{"formula": "Tl2Ag2TeS", "sg": "P21/m", "xc": "HSE06", "theoretical bandgap [eV]": 1.07}
{"formula": "monoclinic LiAlW₂O₈", "sg": "Cm, #8", "xc": "r2SCAN+U", "theoretical bandgap [eV]": 2.69}
{"formula": "monoclinic ordered Zr₀.₂₅Ti₀.₇₅O₂", "sg": "P2/c, #13", "xc": "HSEsol", "theoretical bandgap [eV]": 4.66}
{"formula": "rutile ZnF2", "sg": "P42/mnm", "experiment": "band gap 7.0 eV", "xc": "DD-r2SCANH with spin-orbit coupling", "theoretical bandgap [eV]": 9.41}
{"formula": "tetragonal Nb₄NiGe", "sg": "I422, #97", "xc": "r2SCAN", "theoretical bandgap [eV]": 0.00}
{"formula": "rhombohedral Mg₃BeS₄", "sg": "R3m, #160", "xc": "DD-r2SCANH", "theoretical bandgap [eV]": 3.73}
{"formula": "tetragonal ordered AgSe₀.₅S₀.₅", "sg": "P4̄m2, #115", "xc": "r2SCAN+rVV10", "theoretical bandgap [eV]": 0.00}
{"formula": "rhombohedral Ba₂Hg₆ZrTi₇O₂₄", "sg": "R3, #146", "xc": "r2SCANh", "theoretical bandgap [eV]": 3.42}